## Ti-Co-Cu-Sn compound TiCoCuSn in F-43m
LDA results
ΔE_f: -0.34 eV atom⁻¹

## nickel germanide NiGe2 in Pnnm
LDA results
density of states within about 0.2 eV of the Fermi energy: 0.365 states/eV per atom

## YMoPb in P4/nmm
LDA results
density of states within about 0.2 eV of the Fermi energy: 0.999 states/eV per atom

## Zr2N2O in I4/mmm
LAK results
remark: doubtful
CBM effective mass: 0.40 mₑ

## GaAl3As3Sb in Cm, -1.5% (100) biaxial strain
DD-RSH-CAM results
computed VBM–CBM gap: 1.49 eV

## Co-Au-Ni compound CoAuNi in I4mm
SCAN+rVV10 results
ΔE_f: 0.10 eV atom⁻¹

## indium gallium arsenide InGa2As3 in C2/m
r2SCAN results
mean distance between the arsenic site and the 4 closest atoms: 2.515 angstrom

## potassium gold copper telluride K2AuCuTe2 in P-6m2
LDA results
computed VBM–CBM gap: 0.00 eV